Simulation summary

* columbium carbide (NbC) (space group Fm-3m), cobalt dopant on a niobium site (Co<sub>Nb</sub>): PBEsol on r²SCAN geometries (remark: not checked against measurements; the ideal crystal is unstable in this method) solution energy of Co relative to bulk Co and bulk Nb 3.92 eV
* an extra Ir atom in hydrogenated amorphous silicon nitride (SiN:H) with 20% H, charge 0, mean over cells' lowest sites: r²SCAN (remark: not checked against measurements; the glass is a bond-switching model) dissolution energy relative to bulk Ir 1.58 eV, incorporation energy relative to an isolated Ir atom -5.53 eV
* niobium trialuminide (NbAl<sub>3</sub>) (space group I4/mmm), one O atom captured by the Al monovacancy, lowest-energy Al site, O coordinated by 4 Al and 1 Nb, vacancy formation energy included, O referenced to O<sub>2</sub> gas and Al to the pure element: PBEsol on rescaled r²SCAN geometries (remark: not checked against measurements) dissolution energy neglecting zero-point vibrations 0.08 eV, dissolution energy with r2SCAN zero-point correction 0.11 eV
* copper dialuminide (CuAl<sub>2</sub>) (space group I4/mcm), manganese dopant on an aluminum site (Mn<sub>Al</sub>), element-rich limits at μ<sub>i</sub> = μ<sub>i</sub>(pure element) or where a vacancy formation energy reaches zero, other compounds neglected: r²SCAN (remark: not checked against measurements) dissolution energy of Mn from bulk Mn (Cu-rich) -0.14 eV, dissolution energy of Mn from bulk Mn (Al-rich) 0.10 eV